Simulation summary

TM gives monoclinic Fe1 S4 V2 (#12) (remark: doubtful: it includes the strain energy of another functional's geometry) a formation energy of -0.90 eV/atom.
r2SCAN meta-GGA gives Cs2ThI2Br4 (I4/mmm) a formation energy of -2.09 eV/atom.